DFT results

HSE06 gives the neutral O interstitial in intermetallic Nb2MoGa2 (space group #127) (30-atom supercell, referenced to the pure elements) (remark: doubtful: it includes the strain energy of another functional's geometry) a defect formation enthalpy ΔHf of -2.1 eV.
optB88-vdW gives a neutral Sn vacancy in intermetallic Mg4AlSn (space group #123) (24-atom supercell, referenced to the pure elements) (remark: doubtful: it includes the strain energy of another functional's geometry) a defect formation enthalpy ΔHf of 1.8 eV.
vdW-DF2 gives a neutral N vacancy (site 2 of 2) in barium copper nitride (BaCuN) (space group #2) (36-atom supercell, referenced to the pure elements) (remark: doubtful: it includes the strain energy of another functional's geometry) a defect formation enthalpy ΔHf of 1.7 eV.
PET-MAD-S 1.6 (machine-learned potential) predicts that a neutral Pt vacancy in platinum zinc antimonide (Pt6ZnSb) (space group #225) (32-atom supercell, referenced to the pure elements) has a defect formation enthalpy ΔHf of 0.8 eV.
r2SCAN gives a neutral Ta vacancy in TaWMo2C4 (space group P3m1) (32-atom cell, from the pure elements) a defect formation enthalpy ΔHf of 4.2 eV.
PET-MAD-S 1.6 (machine-learned potential) gives a neutral Zn-on-Cd antisite defect in ordered Cd0.25Zn0.75S0.75Se0.25 (space group #38) (32-atom supercell, referenced to the pure elements) a defect formation enthalpy ΔHf of -0.6 eV.
r2SCAN gives a neutral S vacancy (site 3 of 3) in Cd3 S3 Se2 Te1 Zn3 (space group #8) (36-atom supercell, referenced to the pure elements) a defect formation enthalpy ΔHf of 2.8 eV.
PBEsol gives a neutral Rb self-interstitial in hexagonal Rb2GeF6 (space group #186) (36-atom supercell, referenced to the pure elements) a defect formation enthalpy ΔHf of 1.0 eV.
PET-OMat-S (machine-learned potential) predicts that a neutral Pd vacancy (site 3 of 3) in lanthanum palladium gallium silicide (La2Pd4Ga3Si) (space group #21) (30-atom supercell, referenced to the pure elements) has a defect formation enthalpy ΔHf of 1.8 eV.
r2SCAN predicts that a neutral Cu-on-Si antisite defect in ordered ZrCuGe0.5Si0.5Sb (space group #115) (32-atom supercell, referenced to the pure elements) has a defect formation enthalpy ΔHf of 1.0 eV.
rMS-RPBEl gives a neutral Sc vacancy in intermetallic ScRuGa (space group #189) (27-atom supercell, referenced to the pure elements) (remark: doubtful: it includes the strain energy of another functional's geometry) a defect formation enthalpy ΔHf of 3.4 eV.
MACE-MPA-0 (machine-learned potential) gives a neutral Nb vacancy (site 3 of 3) in niobium tungsten vanadium carbide (Nb3WV2C6) (space group #6) (24-atom supercell, referenced to the pure elements) a defect formation enthalpy ΔHf of 4.1 eV.
SevenNet-l3i5 (machine-learned potential) gives a neutral Ru-on-Ti antisite defect in titanium ruthenium boride (Ti2RuB2) (space group #127) (30-atom supercell, referenced to the pure elements) a defect formation enthalpy ΔHf of 1.4 eV.
MS-PBEl gives the neutral H interstitial in iridium palladium silicide (IrPdSi) (space group #216) (48-atom supercell, referenced to the pure elements) (remark: doubtful: it includes the strain energy of another functional's geometry) a defect formation enthalpy ΔHf of 0.6 eV.
HSE06 predicts that a neutral Ca vacancy in calcium tin oxide (CaSnO3) (space group #14) (40-atom supercell, referenced to the pure elements) (remark: doubtful: it includes the strain energy of another functional's geometry) has a defect formation enthalpy ΔHf of 10.2 eV.
r2SCAN predicts that a neutral Co vacancy in intermetallic FeCo2Ga4 (space group #139) (28-atom supercell, referenced to the pure elements) (remark: doubtful) has a defect formation enthalpy ΔHf of -0.1 eV.